Calculated properties

| Formula | Case | Method | Remark | Quadrupole coupling C_Q of ¹⁷O [MHz] |
|---|---|---|---|---|
| InGaZnO4 (amorphous) | O atom (bonded to 2 In and 1 Ga; 3.82 Å from the defect) at interstitial H (charge -1; as H on metal; nearest metals Zn at 1.6 Å, Zn at 1.7 Å, Ga at 2.5 Å, Ga at 2.8 Å and In at 3.5 Å) | LAK on r2SCAN geometries | such values missed their lab check; a learned potential made the glass; usually not the lowest form at this charge; includes a lasting rearrangement of the glass | 5.15 |